DFT results

An O atom (bonded to 2 In and 1 Ga; 2.51 Å from the defect) at interstitial H (charge -1; as H on metal; nearest metals In at 1.9 Å, In at 1.9 Å, In at 2.8 Å, Ga at 3.0 Å and Ga at 3.1 Å) in amorphous In-Ga-Zn oxide (In:Ga:Zn = 2:3:1) was studied in LAK on r2SCAN geometries (remark: such values missed their lab check; a learned potential made the glass; usually not the lowest form at this charge; includes a lasting rearrangement of the glass), where its ¹⁷O quadrupole coupling C_Q (eQV_zz/h) equals 6.11 MHz.

Within LAK on r2SCAN geometries, an O atom (bonded to 2 Ga and 1 Zn; 3.99 Å from the defect) at interstitial H (charge -1; as a hydroxyl; nearest metals Ga at 2.5 Å, Ga at 2.5 Å, Ga at 2.6 Å, Ga at 3.0 Å and Ga at 3.1 Å) in amorphous Ga-Zn oxide (Ga:Zn = 2:1) (remark: such values missed their lab check; a learned potential made the glass; metals trap two of the electrons; includes a lasting rearrangement of the glass) is found to have a ¹⁷O quadrupole coupling C_Q (eQV_zz/h) of 4.54 MHz.

Within LAK on r2SCAN geometries, an O atom (bonded to 1 Ga and 3 Zn; 2.93 Å from the defect) at an O vacancy with one H 2.8 Å away (charge -1; as H on metal; the missing O was bonded to 2 Ga and 1 Zn; the metals nearest to the vacant site are Ga at 1.5 Å, Zn at 1.9 Å, Ga at 2.1 Å, Zn at 3.3 Å and Ga at 3.4 Å) in a-Ga-Zn-O (cation ratio Ga:Zn = 1:1) (remark: such values missed their lab check; a learned potential made the glass; metals trap two of the electrons; the sign means little, as η is near 1) is found to have a ¹⁷O quadrupole coupling C_Q (eQV_zz/h) of -2.99 MHz.

Within r²SCAN, an O atom (bonded to 3 Ga; 3.12 Å from the defect) at interstitial H (charge +1; as a hydroxyl; nearest metals Ga at 2.3 Å, Ga at 2.4 Å, Ga at 2.5 Å, Ga at 2.6 Å and Ga at 3.4 Å) in amorphous Ga-Zn oxide (Ga:Zn = 5:1) (remark: such values missed their lab check; a learned potential made the glass; includes a lasting rearrangement of the glass) is found to have a ¹⁷O quadrupole coupling C_Q (eQV_zz/h) of 5.22 MHz and an electric field gradient asymmetry parameter of 0.32.

An O atom (bonded to 1 In and 2 Ga; 3.19 Å from the defect) at an O vacancy (charge +2; the missing O was bonded to 1 In and 2 Ga; nearest metals Ga at 2.0 Å, Ga at 2.3 Å, In at 2.5 Å, Ga at 2.9 Å and Ga at 3.1 Å) in a-In-Ga-O (cation ratio In:Ga = 1:2) was studied in LAK on r2SCAN geometries (remark: such values missed their lab check; a learned potential made the glass), where its ¹⁷O quadrupole coupling C_Q (eQV_zz/h) equals 5.96 MHz.

Within LAK on r2SCAN geometries, an O atom (bonded to 1 In and 2 Ga; 2.58 Å from the defect) at an O vacancy holding one H (charge +1; as H on metal; the missing O was bonded to 1 In and 2 Ga; nearest metals Ga at 1.8 Å, In at 2.3 Å, Ga at 3.0 Å, Ga at 3.6 Å and Ga at 3.7 Å) in a-In-Ga-O (cation ratio In:Ga = 1:5) (remark: such values missed their lab check; a learned potential made the glass; includes a lasting rearrangement of the glass) is found to have a ¹⁷O quadrupole coupling C_Q (eQV_zz/h) of 2.13 MHz.

An O atom (bonded to 3 In and 1 Zn; 3.79 Å from the defect) at interstitial H (charge +1; as a hydroxyl; nearest metals Zn at 2.4 Å, Zn at 2.4 Å, In at 2.5 Å, In at 2.6 Å and Ga at 2.7 Å) in amorphous oxide with a metal composition of In:Ga:Zn = 2:1:2 was studied in r²SCAN (remark: such values missed their lab check; a learned potential made the glass), where its ¹⁷O quadrupole coupling C_Q (eQV_zz/h) equals 2.41 MHz and its electric field gradient asymmetry parameter equals 0.47.

Within LAK on r2SCAN geometries, an O atom (bonded to 1 Ga and 3 Zn at 1.87 to 2.03 Å) in amorphous oxide with a metal composition of In:Ga:Zn = 1:3:6 (pristine, quenched model 8) (remark: such values missed their lab check; a learned potential made the glass) is found to have a ¹⁷O quadrupole coupling C_Q (eQV_zz/h) of -1.96 MHz.

Within r²SCAN, an O atom (bonded to 3 In and 1 Zn; 3.97 Å from the defect) at interstitial H (charge -1; as H on metal; nearest metals Zn at 1.8 Å, In at 1.9 Å, Zn at 2.3 Å, Zn at 2.9 Å and In at 3.5 Å) in a-In-Zn-O (cation ratio In:Zn = 2:1) (remark: such values missed their lab check; a learned potential made the glass; usually not the lowest form at this charge) is found to have a ¹⁷O quadrupole coupling C_Q (eQV_zz/h) of 2.38 MHz and an electric field gradient asymmetry parameter of 0.62.

Within r²SCAN, an O atom (bonded to 4 In; to 3 In without the defect; 2.66 Å from the defect) at interstitial H (charge -1; as a hydroxyl; nearest metals In at 2.5 Å, In at 2.6 Å, In at 2.6 Å, In at 2.8 Å and In at 2.9 Å) in a-In-Zn-O (cation ratio In:Zn = 5:1) (remark: such values missed their lab check; a learned potential made the glass; it may ionize in a larger cell; metals trap two of the electrons, and in HSE06 such forms are almost never as stable as charge +1; the sign means little, as η is near 1) is found to have a ¹⁷O quadrupole coupling C_Q (eQV_zz/h) of -1.15 MHz and an electric field gradient asymmetry parameter of 0.95.

An O atom (bonded to 3 In and 1 Zn at 2.02 to 2.26 Å) in amorphous oxide with a metal composition of In:Ga:Zn = 3:2:1 (pristine, quenched model 7) was studied in LAK on r2SCAN geometries (remark: such values missed their lab check; a learned potential made the glass), where its ¹⁷O quadrupole coupling C_Q (eQV_zz/h) equals 2.63 MHz.

An O atom (bonded to 3 Ga; 3.23 Å from the defect) at an O vacancy holding one H (charge -1; as H on metal; the missing O was bonded to 3 Ga; nearest metals Ga at 1.4 Å, Ga at 1.7 Å, Ga at 2.1 Å, Ga at 3.1 Å and Ga at 3.5 Å) in Ga2O3 in the amorphous state was studied in r²SCAN (remark: such values missed their lab check; a learned potential made the glass; metals trap two of the electrons), where its ¹⁷O quadrupole coupling C_Q (eQV_zz/h) equals 5.84 MHz and its electric field gradient asymmetry parameter equals 0.55.

An O atom (bonded to 3 Ga and 1 Zn; to 3 Ga without the defect; 3.04 Å from the defect) at interstitial H (charge -1; as H on metal; nearest metals Ga at 1.5 Å, Ga at 2.6 Å, Ga at 2.6 Å, In at 2.9 Å and Zn at 3.2 Å) in amorphous oxide with a metal composition of In:Ga:Zn = 1:4:1 was studied in HSE06 on r2SCAN geometries (remark: such values missed their lab check; a learned potential made the glass; usually not the lowest form at this charge; includes a lasting rearrangement of the glass), where its ¹⁷O quadrupole coupling C_Q (eQV_zz/h) equals 4.58 MHz.

An O atom (bonded to 3 Ga; 2.95 Å from the defect) at interstitial H (charge -1; as H on metal; nearest metals Zn at 1.6 Å, Zn at 1.8 Å, Ga at 3.2 Å, Ga at 3.4 Å and Zn at 3.5 Å) in a-Ga-Zn-O (cation ratio Ga:Zn = 1:2) was studied in HSE06 on r2SCAN geometries (remark: such values missed their lab check; a learned potential made the glass; usually not the lowest form at this charge; includes a lasting rearrangement of the glass), where its ¹⁷O quadrupole coupling C_Q (eQV_zz/h) equals 4.94 MHz.

An O atom (bonded to 1 In, 1 Ga and 2 Zn; 2.76 Å from the defect) at an O vacancy holding one H (charge -1; as H on metal; the missing O was bonded to 2 In, 1 Ga and 1 Zn; nearest metals In at 1.7 Å, Ga at 1.8 Å, Zn at 2.3 Å, In at 2.5 Å and Zn at 3.8 Å) in amorphous In-Ga-Zn oxide (In:Ga:Zn = 4:1:1) was studied in r²SCAN (remark: such values missed their lab check; a learned potential made the glass; metals trap two of the electrons, and in HSE06 such forms are almost never as stable as charge +1), where its ¹⁷O quadrupole coupling C_Q (eQV_zz/h) equals 3.22 MHz and its electric field gradient asymmetry parameter equals 0.89.

An O atom (bonded to 2 In and 1 Ga; 3.16 Å from the defect) at an O vacancy holding two H (charge +2; as one H on metal and a hydroxyl; the missing O was bonded to 2 In and 2 Ga; nearest metals Ga at 1.9 Å, In at 2.2 Å, In at 2.3 Å, Ga at 3.3 Å and Ga at 3.5 Å) in a-In-Ga-O (cation ratio In:Ga = 2:1) was studied in LAK on r2SCAN geometries (remark: such values missed their lab check; a learned potential made the glass), where its ¹⁷O quadrupole coupling C_Q (eQV_zz/h) equals 3.22 MHz.

An O atom (bonded to 2 In, 1 Ga and 1 Zn at 1.87 to 2.20 Å) in amorphous In-Ga-Zn oxide (In:Ga:Zn = 2:1:3) (defect-free, quenched sample 4) was studied in r2SCAN with semicore states (remark: such values missed their lab check; a learned potential made the glass), where its ¹⁷O quadrupole coupling C_Q (eQV_zz/h) equals 2.66 MHz.

An O atom (bonded to 1 In, 1 Ga and 2 Zn at 1.98 to 2.22 Å) in amorphous oxide with a metal composition of In:Ga:Zn = 1:1:4 (pristine, quenched model 6) was studied in LAK on r2SCAN geometries (remark: such values missed their lab check; a learned potential made the glass), where its ¹⁷O quadrupole coupling C_Q (eQV_zz/h) equals 1.60 MHz.

Within HSE06 on r2SCAN geometries, an O atom (bonded to 3 In; 2.44 Å from the defect) at an O vacancy holding two H (charge 0; as two H on metals; the missing O was bonded to 3 In and 1 Ga; nearest metals Ga at 2.1 Å, In at 2.2 Å, In at 2.2 Å, In at 2.3 Å and In at 3.6 Å) in amorphous In-Ga oxide (In:Ga = 3:1) (remark: such values missed their lab check; a learned potential made the glass) is found to have a ¹⁷O quadrupole coupling C_Q (eQV_zz/h) of 3.73 MHz.

Within r2SCAN with semicore states, an O atom (bonded to 4 Zn at 1.89 to 2.02 Å) in a-In-Zn-O (cation ratio In:Zn = 1:5) (pristine, quenched model 3) (remark: such values missed their lab check; a learned potential made the glass) is found to have a ¹⁷O quadrupole coupling C_Q (eQV_zz/h) of 1.44 MHz.

Within HSE06 on r2SCAN geometries, an O atom (bonded to 1 In and 3 Ga; 2.64 Å from the defect) at interstitial H (charge +1; as a hydroxyl; nearest metals Ga at 2.3 Å, In at 2.6 Å, Ga at 2.8 Å, Ga at 2.8 Å and Ga at 2.9 Å) in amorphous oxide with a metal composition of In:Ga:Zn = 1:2:1 (remark: such values missed their lab check; a learned potential made the glass) is found to have a ¹⁷O quadrupole coupling C_Q (eQV_zz/h) of 2.13 MHz.

Within r²SCAN, an O atom (bonded to 4 In; 3.65 Å from the defect) at interstitial H (charge -1; as a hydroxyl; nearest metals Zn at 2.6 Å, In at 2.7 Å, In at 3.0 Å, In at 3.1 Å and In at 3.1 Å) in amorphous In-Ga-Zn oxide (In:Ga:Zn = 2:1:1) (remark: such values missed their lab check; a learned potential made the glass; metals trap two of the electrons, and in HSE06 such forms are almost never as stable as charge +1; includes a lasting rearrangement of the glass) is found to have a ¹⁷O quadrupole coupling C_Q (eQV_zz/h) of 2.08 MHz and an electric field gradient asymmetry parameter of 0.68.

An O atom (bonded to 1 In, 1 Ga and 1 Zn; 3.38 Å from the defect) at interstitial H (charge -1; as a hydroxyl; nearest metals In at 2.5 Å, Zn at 2.7 Å, Zn at 2.7 Å, In at 3.6 Å and Ga at 3.6 Å) in InGaZnO4 (amorphous, low density, 4.75 g/cm³) was studied in LAK on r2SCAN geometries (remark: such values missed their lab check; a learned potential made the glass; metals trap two of the electrons, and in HSE06 such forms are almost never as stable as charge +1), where its ¹⁷O quadrupole coupling C_Q (eQV_zz/h) equals 5.41 MHz.

An O atom (bonded to 1 In, 1 Ga and 2 Zn; 2.30 Å from the defect) at interstitial H (charge -1; as a hydroxyl; nearest metals Zn at 2.4 Å, Zn at 2.4 Å, Zn at 2.4 Å, Ga at 2.6 Å and In at 2.7 Å) in amorphous oxide with a metal composition of In:Ga:Zn = 5:1:6 was studied in r²SCAN (remark: such values missed their lab check; a learned potential made the glass; it may ionize in a larger cell; metals trap two of the electrons, and in HSE06 such forms are almost never as stable as charge +1; includes a lasting rearrangement of the glass), where its ¹⁷O quadrupole coupling C_Q (eQV_zz/h) equals -2.10 MHz and its electric field gradient asymmetry parameter equals 0.22.